Simulation summary

## substitutional Al on the Ni site at the coincidence-site-lattice interface between Si-terminated NiSi2(111) and N-terminated TiN(111), one solute atom per 0.88 nm², matched at 7:12 surface cells, rotated by 10.9°, TiN strained by -2.8% and -2.8%
DFT (r2SCAN) results
remark: not checked against measurements; an idealized interface, with no sites tried inside the TiN
segregation energy from a substitutional site in bulk NiSi2 (negative if bound) (most stable site): -1.82 eV